optB88-vdW//rev-vdW-DF2 gives CH3O on Rh(111) with 1.3 hfac nm⁻² preadsorbed (1.57 nm² cell, hfac: hexafluoroacetylacetonate) (remark: the same calculation in rev-vdW-DF2 missed its lab check on clean surfaces) a formation energy (against CH4(g), H2O(g) and H2(g)) of 0.56 eV.
HISS predicts that a Si vacancy near the interface of SiO2 on the polar faces of 4H-SiC (model 4) (6.4 Å into the 4H-SiC from interface 2, the C face, (000-1), of 4H-SiC against SiO2, at a site bonded to 4 C, Fermi level at the VBM of 4H-SiC, against Si) (remark: one site in one model; not checked against measurements) has a formation energy (charge -1) of 9.98 eV, a formation energy (charge -2) of 12.85 eV, a formation energy (charge -3) of 16.10 eV and a formation energy (charge -4) of 19.85 eV.
HSE06 gives C_i near the a-HfO2/a-InGaZn4O7 interface (6.0 Å into the amorphous InGaZn4O7 from interface 2, bonded to 3 O at charge +4, Fermi level at the VBM of amorphous InGaZn4O7, against graphite) (remark: one site in one model; includes a wider rearrangement of the stack; not converged with the cell's size; not checked against measurements) a formation energy (charge +4) of -9.02 eV.
optB88-vdW//rev-vdW-DF2 gives CH3CCHC(CH2)O* on Al-terminated NiAl(100) (remark: the same calculation in rev-vdW-DF2 missed its lab check) a formation energy (against CH4(g), H2O(g) and H2(g)) of 2.68 eV.
HISS gives nitrogen vacancy near the Si3N4/Si(111) interface (2.4 Å into the amorphous Si3N4 from interface 1, at a site bonded to 3 Si, Fermi level at the VBM of Si, against N2 molecules) (remark: one site in one model; the defect moves or rebonds away from this site; not checked against measurements) a formation energy (charge -1) of 4.60 eV.
RPBE//rev-vdW-DF2 predicts that CCHCHCO on the (100) surface of iridium (remark: the same calculation in rev-vdW-DF2 missed its lab check) has a formation energy (against CH4(g), H2O(g) and H2(g)) of 5.32 eV.
rev-vdW-DF2 predicts that O adatom on Mo(321) precovered with 13.2 O atoms per nm² (1.67 nm² cell) (remark: this method missed its lab check on clean surfaces; the layer rearranges into a lower form than its reference) has a formation energy (against H2O(g) and H2(g)) of -1.89 eV.
r²SCAN predicts that a single oxygen vacancy near the interface between (100)-oriented orthorhombic Hf0.5Zr0.5O2 and the amorphous Al2O3 beneath it (0.1 Å into the amorphous Al2O3 from interface 2, at a site bonded to 2 Al + 1 Hf + 1 Zr, Fermi level at the VBM of orthorhombic Hf0.5Zr0.5O2, against O2 molecules) (remark: one site in one model; a lower structure may be missing; not checked against measurements) has a formation energy (charge +2) of -0.91 eV.
RPBE//rev-vdW-DF2 predicts that CCHCHC adsorbed on Al/Ru-terminated RuAl(110) (remark: the same calculation in rev-vdW-DF2 missed its lab check) has a formation energy (against CH4(g) and H2(g)) of 5.45 eV.
r2SCAN+rVV10//rev-vdW-DF2 gives SiH3SiH2SiH2 adsorbed on CsCl-type RuSi(110), Ru/Si termination, Cl precoverage 7.2 nm⁻² (0.97 nm² cell) (remark: the same calculation in rev-vdW-DF2 missed its lab check on clean surfaces; the surface itself rearranges; the layer rearranges into a higher form than its reference, and a lower one may exist) a formation energy (against SiH4(g) and H2(g)) of -0.97 eV.
r2SCAN+rVV10//rev-vdW-DF2 predicts that Mo(NH3)P(PF3)3 adsorbed on the Mo/N-terminated (001) surface of β-Mo2N (remark: the same calculation in rev-vdW-DF2 missed its lab check; some starts fell apart, so it may be short-lived) has a formation energy (against Mo(s), HF(g), PH3(g), NH3(g) and H2(g)) of -11.23 eV.
HISS predicts that La on Si's site near the interface of SiO2 on Si(001) (model 3) (2.0 Å into the amorphous SiO2 from interface 2, at a site bonded to 4 O, Fermi level at the VBM of Si, against double hcp La and Si) (remark: one site in one model; a hybrid's energy for a metal is a doubtful reference; not checked against measurements) has a formation energy (charge -1) of 0.97 eV.
r2SCAN+rVV10//rev-vdW-DF2 gives SiH3 adsorbed on Si-terminated NiSi2(111) precovered with 9.5 Cl per nm² (1.15 nm² cell) (remark: the same calculation in rev-vdW-DF2 missed its lab check on clean surfaces; the surface itself rearranges; the layer rearranges into a higher form than its reference, and a lower one may exist) a formation energy (against SiH4(g) and H2(g)) of 0.46 eV and a change in adsorption energy from the clean surface (positive if weaker) of 1.21 eV.
r²SCAN gives interstitial O near the interface of HfO2/SiO2 on Si(001) (2.7 Å into the amorphous SiO2 from interface 2, the first interface of SiO2 with HfO2, bonded to 2 Si at charge -1, bonded to 2 Si at charge -2, Fermi level at the VBM of Si, against O2 molecules) (remark: one site in one model; its rebonding leaves an atom further out short of a bond; not converged with the cell's size; not checked against measurements) a formation energy (charge -1) of -3.35 eV and a formation energy (charge -2) of -2.68 eV.
rev-vdW-DF2 gives CH2N* on Mo3Si(110) (Si-terminated) with 11.8 N per nm² pre-adsorbed (1.35 nm² cell) (remark: this method missed its lab check on clean surfaces; the surface itself rearranges; the layer rearranges into a higher form than its reference, and a lower one may exist; the layer has a lower arrangement that the search missed; may include a further rebuilding of the surface) a formation energy (against CH4(g), NH3(g) and H2(g)) of 0.88 eV and a change in adsorption energy from the clean surface (positive if weaker) of -0.09 eV.
r2SCAN+rVV10//rev-vdW-DF2 predicts that CH3CH(CH3)NH* on Al-terminated Ni2Al3(10-11) (remark: the same calculation in rev-vdW-DF2 missed its lab check) has a formation energy (against CH4(g), NH3(g) and H2(g)) of 0.41 eV.
HISS gives O_i near the a-ZrO2/a-Al2O3 interface (1.2 Å into the amorphous Al2O3 from interface 2, bonded to 1 Al + 1 O + 1 Zr at charge 0, bonded to 2 Al + 1 Zr at charge -2, Fermi level at the VBM of amorphous ZrO2, against O2 molecules) (remark: one site in one model; not checked against measurements) a formation energy (charge 0) of 0.54 eV and a formation energy (charge -1) of 3.75 eV.
HISS predicts that O interstitial near the Al2O3–Si(001) interface (5.2 Å into the amorphous Al2O3 from interface 2, the lower (001) face of Si against Al2O3, bonded to 2 Al + 1 O at charge 0, bonded to 3 Al at charge -2, Fermi level at the VBM of Si, against O2 molecules) (remark: one site in one model; its depth differs with its charge; not checked against measurements) has a formation energy (charge -2) of -1.18 eV.
rev-vdW-DF2 gives CHOH adsorbed on Ru(0001) precovered with 3.1 Me-amd per nm² (1.59 nm² cell, Me-amd: N,N'-dimethylacetamidinate) (remark: this method missed its lab check on clean surfaces; an adsorbed state may be short-lived) a formation energy (against CH4(g), H2O(g) and H2(g)) of 1.44 eV.
optB88-vdW//rev-vdW-DF2 predicts that SiH3SiHSiH3* on TaSi2(10-12) (Si-terminated) with 6.5 I per nm² pre-adsorbed (1.53 nm² cell) (remark: the same calculation in rev-vdW-DF2 missed its lab check on clean surfaces; the surface itself rearranges; the layer rearranges into a higher form than its reference, and a lower one may exist; an adsorbate has partly split; the search may have missed a lower arrangement of the layer) has a formation energy (against SiH4(g) and H2(g)) of 0.82 eV.
rev-vdW-DF2 gives Zr(C2H4)Cp2Cl adsorbed on Al-terminated D023-ZrAl3(110) (remark: this method missed its lab check) a formation energy (against Zr(s), CH4(g), HCl(g) and H2(g)) of 8.66 eV.
r2SCAN+rVV10//rev-vdW-DF2 predicts that adsorbed SiH2I on the Si-terminated tetragonal-phase MoSi2(112) slab with a preadsorbed (CH3)3CN coverage of 2.4 nm⁻² (1.65 nm² cell) (remark: the same calculation in rev-vdW-DF2 missed its lab check on clean surfaces) has a formation energy (against SiH4(g), HI(g) and H2(g)) of -1.55 eV.
r²SCAN gives near-interfacial nitrogen vacancy in the Al2SiO5/GaN(0001) system (3.5 Å into the GaN from interface 2, the N face, (000-1), of GaN against Al2SiO5, at a site bonded to 4 Ga, Fermi level at the VBM of GaN, against N2 molecules) (remark: one site in one model; not checked against measurements) a formation energy (charge +1) of 1.41 eV, a formation energy (charge 0) of 4.01 eV and a formation energy (charge -1) of 6.53 eV.
HSE06 (relaxed in HSE06) gives one F atom replacing one O atom in amorphous In-Zn oxide (In:Zn atomic ratio 1:5) (at an O site originally bonded to Zn at 1.93 Å, Zn at 1.99 Å, Zn at 2.04 Å, Zn at 2.07 Å, Fermi level at the conduction band minimum, against ½F2 and ½O2) (remark: a learned potential made the glass; not checked against measurements; one site in one model) a formation energy (charge +1) of -1.91 eV.